Crystal & Space group & Case & Theory & Remark & Highest zone-center phonon [cm-1] & experimental value \\
\hline
cubic Li2 O6 Ru1 Sc1 & Fm3̄m, cubic & - & MACE-MPA-0 (machine-learned potential) & without LO-TO splitting & 838 & - \\
Y5CoHg4 & P4/mmm & - & PET-OMat-S (machine-learned potential) & without LO-TO splitting & 180 & - \\
rhombohedral lanthanum scandium oxide & R3̄c, rhombohedral & - & PBEsol & without LO-TO splitting & 690 & - \\
orthorhombic Hf2 Ru1 Sn2 Zr4 & Amm2, orthorhombic & - & r2SCAN & without LO-TO splitting & 207 & - \\
trigonal Co4 Ir1 Ni1 & P3m1, trigonal & - & MACE-MPA-0 (machine-learned potential) & without LO-TO splitting & 250 & - \\
monoclinic C₆H₁₄O₅ & C2, monoclinic & P = 1.5 GPa & r²SCAN+D3(BJ) & without LO-TO splitting & 3362 & - \\
orthorhombic titanium monosilicide & Cmmm, orthorhombic & under uniaxial strain of +1.5% in the [001] direction & r2SCAN & without LO-TO splitting & 355 & - \\
monoclinic Cd1 Cs4 Mg1 Sn2 & C2/m, monoclinic & - & PET-MAD-S 1.6+D3(BJ) (machine-learned potential) & without LO-TO splitting & 297 & - \\
monoclinic Ag7 Pt1 & C2/m, monoclinic & - & PBEsol & without LO-TO splitting & 185 & - \\
orthorhombic Al2 B4 Nb1 & Immm, orthorhombic & - & PET-MAD-S 1.6 (machine-learned potential) & without LO-TO splitting & 792 & - \\
cubic Cs2 I6 W1 & Fm3̄m, cubic & - & r2SCAN & without LO-TO splitting & 155 & - \\
tetragonal Al1 Sc1 Te4 Zn1 & I4̄, tetragonal & - & PET-OMAD-S (machine-learned potential) & without LO-TO splitting & 305 & - \\
rhombohedral Pb3 S3 Se1 Zn1 & R3m, rhombohedral & - & PET-OMAD-S (machine-learned potential) & without LO-TO splitting & 246 & - \\
trigonal F6 Mn2 Pb1 & P3̄1m, trigonal & - & PBEsol & without LO-TO splitting & 407 & - \\
monoclinic Ba3 Ga4 Pb2 & C2/m, monoclinic & - & SevenNet-l3i5 (machine-learned potential) & without LO-TO splitting & 156 & - \\
trigonal elemental selenium & - & under uniaxial strain of +4.5% in the [112̄0] direction & vdW-DF2 & without LO-TO splitting & 193 & unstrained Se (trigonal, P3121): highest zone-centre phonon = 29.5 meV (A1 mode, Raman) \\